{"compound": "molybdenum", "space_group": "Im-3m", "system": "ordered Hf-for-Mo substitution (1 per 16 Mo sites), neutral Mo15Hf supercell, space group Pm-3m, uniaxial tension along [100], transverse stresses relaxed", "method": "DFT (r2SCAN)", "transverse strain (along [010], at 13.4% tensile strain) [%]": -3.5, "transverse strain (along [010], at 15% tensile strain) [%]": -4.1, "transverse strain (along [010], at 17.5% tensile strain) [%]": -4.9}
{"compound": "O interstitial close to the Si(111)/SiO2 interface", "system": "0.6 Å from interface 1 into the Si, q = 0: bonded to 2 Si, q = -2: bonded to 2 Si", "method": "hybrid DFT (HSE06)", "remark": "one site in one model; one charge is only metastable; its rebonding leaves an atom further out short of a bond; its depth differs with its charge; this method missed its lab check; includes rebonding", "mass-weighted displacement ΔQ between the charge states (-1/-2) [amu^½ Å]": 17.5}
{"compound": "CaF2", "space_group": "Fm-3m", "system": "Na on Ca's site next to interstitial F, charge 0, atom: F with 3 Ca at 2.30 to 2.32 Å, 1 Na at 2.50 Å and 1 F at 2.89 Å, 2.5 Å from the defect", "method": "HSE06 ΔSCF on r2SCAN geometries", "remark": "such values missed their lab check, which had only other elements", "core-level F 1s binding-energy shift (relative to the perfect crystal) [eV]": -0.40}
{"compound": "cubic diamond (carbon)", "system": "complex of substitutional magnesium and substitutional germanium (MgC–GeC), charge 0, atom: C with 3 C at 1.48 to 1.63 Å, 1 Mg at 1.83 Å and 1 Ge at 2.33 Å, 1.8 Å from the defect", "method": "PBEsol ΔSCF on r2SCAN geometries", "remark": "such values missed their lab check; one k-point can split like atoms by about 0.3 eV", "core-level C 1s binding-energy shift (relative to the perfect crystal) [eV]": -1.81}
{"compound": "individual Mn atom on an uncovered InAs(110) substrate", "method": "r2SCAN+rVV10", "remark": "a lower site may have been missed; the adatom is metastable, as it's lower once it enters or rearranges the surface", "distance to the nearest As atom (at its lowest site) [Å]": 2.69, "height above the clean surface's outermost atom (at its lowest site) [Å]": 0.13, "Bader charge (at its lowest site) [e]": 0.77, "magnitude of its Hirshfeld spin moment (at its lowest site) [μB]": 4.59}
{"compound": "m-hafnium(IV) oxide", "system": "complex of copper at an interstitial site and substitutional lanthanum on the hafnium site (Cu(i)–La(Hf)), lowest formation energy configuration for each q", "method": "hybrid DFT (HSE06)", "remark": "the supercell may bias an open shell's anisotropy; not checked against measurements", "slope of the formation energy with tensile biaxial strain in the (001) plane (charge +1, Fermi level at the valence band top) [meV/%]": -373, "slope of the formation energy with tensile strain under uniaxial stress along [100] (charge +1, Fermi level at the valence band top) [meV/%]": -155}
{"compound": "amorphous In-Ga-O with In:Ga = 1:5", "system": "O atom (bonded to 3 Ga; to 1 In and 3 Ga without the defect; 3.65 Å from the defect) at an O vacancy (charge +2; the missing O was bonded to 3 Ga; nearest metals Ga at 1.4 Å, Ga at 2.2 Å, Ga at 2.4 Å, Ga at 3.4 Å and Ga at 3.5 Å)", "method": "HSE06 on r2SCAN geometries", "remark": "such values missed their lab check; a learned potential made the glass; the structure isn't a minimum in HSE06; includes a lasting rearrangement of the glass", "quadrupole coupling C_Q of ¹⁷O [MHz]": 5.22}
{"compound": "Al2O3 layer on the (0001) surface of GaN", "system": "O atom (bonded to 3 Al at 1.81 to 1.97 Å; 1.6 Å from the defect's centre; 3.4 Å into the amorphous Al2O3 from the interface at the N face (000-1) of GaN) at interstitial H (charge +1; 2.1 Å into the amorphous Al2O3 from the interface at the N face (000-1) of GaN) in a stack", "method": "HSE06 ΔSCF", "remark": "atoms' shifts narrowly missed their lab check; one small model of the interface; the glass has partly ordered; includes a wider rearrangement of the stack", "core-level O 1s binding-energy shift (relative to the same atom without the defect) [eV]": 1.11}
{"compound": "Si3N4/Al0.25Ga0.75N system (polar Al0.25Ga0.75N orientations)", "system": "Al atom (bonded to 1 H at 1.75 Å and 4 N at 1.93 to 2.00 Å; bonded to the added H; 3.2 Å into the Al0.25Ga0.75N from the interface at the metal face (0001) of Al0.25Ga0.75N) at interstitial H (charge -1; 2.6 Å into the Al0.25Ga0.75N from the interface at the metal face (0001) of Al0.25Ga0.75N) in a stack", "method": "r2SCAN ΔSCF on HSE06 geometries", "remark": "atoms' shifts narrowly missed their lab check; one small model of the interface; the frozen core made Al's shifts 12% off in test molecules", "core-level Al 2p binding-energy shift (relative to the mean line inside the Al0.25Ga0.75N without the defect) [eV]": -0.75}
{"compound": "mixed H/F-terminated Si(100)-(2×1) made by exchanging 6.8 H per nm² for F on dimers fully capped with one H per dimer atom", "system": "one impact of a neutral 25 eV Ar atom, normal incidence, aim point 0.1 Å from the highest-lying Si, line–atom distances 0.59 Å (F, 1.5 Å above top) and 0.10 Å (Si, at top), 0 K slab", "method": "r2SCAN+rVV10 on r2SCAN geometries", "remark": "not checked against measurements; one trajectory, not a mean", "lasting energy change (of the relaxed slab and whatever left it, at rest, over the untouched slab and the free projectile) [eV]": 3.21}
{"compound": "TiSi2(001) (Strukturbericht C54, clean surface)", "system": "surface Ti atom (bonded to H and 8 Si, and to C and Si of the adsorbate; level with the adsorbate-free surface's top heavy atom) beside reacted SiMe3(OMe) (split into C3H9Si (on Si and Ti) and CH3O (on Ti)), adsorbate coverage of 0.64 per nm²", "method": "RPBE ΔSCF on r2SCAN+rVV10 geometries", "remark": "its lab check passed, but had no case like this; the thin slab distorts; the surface is metastable, as it has a lower form; other products may be lower", "core-level Ti 2p3/2 binding-energy shift (relative to the substrate's own line) [eV]": 0.45}
{"compound": "B3 aluminium arsenide", "system": "complex of substitutional silicon on the aluminum site and substitutional silicon on the aluminum site (SiAl–SiAl), charge 0, Cs symmetry, atom: the defect's Si with the shorter distance to its nearest As, with 4 As as neighbours", "method": "DFT (r2SCAN)", "remark": "the defect has a further local mode, which wasn't calculated", "on-site force constant (stiffest axis, with all other atoms held) [eV/Å²]": 13.5, "on-site force constant (middle axis, with all other atoms held) [eV/Å²]": 11.3, "on-site force constant (softest axis, with all other atoms held) [eV/Å²]": 11.2}